Computed values

Li5AuBi2 (space group I-42d, #122) was studied in r²SCAN+rVV10, where its G-modulus equals 18 GPa and its elastic modulus (E) equals 45 GPa.
P2O5 (space group C2) was studied in r²SCAN+rVV10, where its G-modulus equals 28.7 GPa and its elastic modulus (E) equals 70.2 GPa. When P2O5 (amorphous) is measured, the shear modulus is 12.1 GPa and the Young's modulus is 31.4 GPa.
CoZnGe (space group F-43m, #216) was studied in r2SCAN, where its G-modulus equals 39 GPa and its elastic modulus (E) equals 106 GPa.
Within r2SCAN, ZrOsSi (space group Ima2, #46) is found to have a G-modulus of 124.7 GPa and an elastic modulus (E) of 316 GPa.
ScOsBe2B2 (space group Cmmm, #65) was studied in r2SCAN, where its G-modulus equals 108.1 GPa and its elastic modulus (E) equals 273 GPa.
Within r²SCAN+rVV10, VMoO5F (space group Pm, #6) is found to have a G-modulus of 38 GPa and an elastic modulus (E) of 91 GPa.
Within r²SCAN+rVV10, K2AuBi (space group Cmcm, #63) is found to have a G-modulus of 8 GPa and an elastic modulus (E) of 21 GPa.
Within r2SCAN, Lu2Y2AgAu3 (space group P-4m2, #115) is found to have a G-modulus of 31 GPa and an elastic modulus (E) of 85 GPa.
GdIr2B2 (space group I4/mmm, #139) was studied in r2SCAN, where its G-modulus equals 111 GPa and its elastic modulus (E) equals 265 GPa.
Re3O5Cl8 (space group C2, #5) was studied in r²SCAN+rVV10, where its G-modulus equals 17 GPa and its elastic modulus (E) equals 43 GPa.
Within PBE, ErMoB3 (space group P21/m) is found to have a G-modulus of 135 GPa and an elastic modulus (E) of 325 GPa.
C14 Laves phase YbMg2 was studied in r2SCAN, where its G-modulus equals 23 GPa and its elastic modulus (E) equals 56 GPa.
6R-CaSi2 (space group R-3m) was studied in r2SCAN, where its G-modulus equals 43.9 GPa and its elastic modulus (E) equals 108 GPa.
Within r2SCAN, Nb6AuCd (space group R-3m, #166) (ISPIN = 1) is found to have a G-modulus of 60 GPa and an elastic modulus (E) of 162 GPa.
BaAu2F8 (space group I422, #97) was studied in r2SCAN, where its G-modulus equals 9 GPa and its elastic modulus (E) equals 25 GPa.
Te4O11F2 (space group C2, #5) was studied in r2SCAN, where its G-modulus equals 93 GPa and its elastic modulus (E) equals 221 GPa.